Q: What does DFT-r2SCAN give for the 193Ir Mössbauer spectrum of orthorhombic iridium tetrafluoride (space group P2_12_12_1)?
A: The Ir quadrupole splitting is -3.79 mm/s, the EFG tensor eigenvalue V_zz for Ir is -24.4 ×10²¹ V/m² and the iridium electric field gradient (EFG) asymmetry parameter is 0.17.

Task: estimate the DFT-r2SCAN result for cubic O8SbTe3 (space group Ia-3).
Answer: total magnetic moment per atom 0.00 μ_B/atom

Task: estimate the r²SCAN + spin-orbit coupling result for Y2Fe5Si4 (space group Fmmm).
Answer: magnetic anisotropy constant K 0.22 MJ/m³ and magneto-crystalline anisotropy energy E_MCA 0.046 meV per magnetic atom

Task: estimate the DFT-r2SCAN result for the 197Au Mössbauer spectrum of orthorhombic Au2Ca5Rh2 (space group Cmce).
Answer: Au quadrupole splitting -0.46 mm/s, EFG tensor eigenvalue V_zz for Au -3.85 ×10²¹ V/m² and gold electric field gradient (EFG) asymmetry parameter 0.87

Q: What does DFT-r2SCAN give for hexagonal BaO3Pd (space group P6_3cm) (at T = 300 K)?
A: The coherence contribution to lattice thermal conductivity in percent is 3.

Task: estimate the DFT-r2SCAN result for orthorhombic CoPdTa (space group Cmcm).
Answer: minimum magnon velocity v_min 81 km/s

Task: estimate the DFT-r2SCAN result for YAg on CdZnTe2(001).
Answer: γ_int -0.94 J m⁻²

Task: estimate the r²SCAN+rVV10 result for trigonal Au2Ba3Sb4Zn2 (space group P-3m1).
Answer: EFG tensor eigenvalue V_zz for Au 44.9 ×10²¹ V/m², gold electric field gradient (EFG) asymmetry parameter 0.00, magnitude of the Au quadrupole coupling constant 594 MHz and highest zero-field quadrupole resonance frequency of the Au nuclei 297 MHz

Q: What does r²SCAN with HSE06 band edges give for cobalt on the hafnium site (CoHf) in orthorhombic perovskite strontium hafnate (space group Pnma) (growth conditions most conducive to defect formation)?
A: The E_form (E_F at midgap) is 0.18 eV.

Q: What does r²SCAN+rVV10 with HSE06 band edges give for manganese on the aluminum site (MnAl) in tetragonal Al2CaTe4 (space group P4/nbm) (2c site (0.75, 0.25, 0), most favorable growth conditions for this defect)?
A: The E_form (E_F at midgap) is 0.56 eV.

Task: estimate the DFT-r2SCAN result for tetragonal Al3As2CuSe2 (space group P-4m2).
Answer: effective mass of the hole polaron 0.99 mₑ

Q: What does r²SCAN+U give for CeBr3 (space group P63/m)?
A: The one-dimensional rms displacement of Ce atoms at 0 K is 0.039 Å and the one-dimensional rms displacement of Br atoms at 0 K is 0.048 Å.